Simulation summary

r²SCAN+rVV10 run on clean (0001) facet of Ru, reaction HfCl4 → HfCl3* + Cl* at a full inhibitor layer of butyltrihydroxysilane (bound by Si(nBu)(OH)3 → SiC4H11O3* + ½ H2; 5.1 per nm²), less one molecule per cell,, supercell area of 1.57 nm² (remark: the reference layer relaxed to a lower form) finished: Bader charge of the reacting Ru atom at the transition state = 0.07 e, Bader charge of the reacting Hf atom at the transition state = 2.57 e, Bader charge of the reacting Cl atom at the transition state = -0.72 e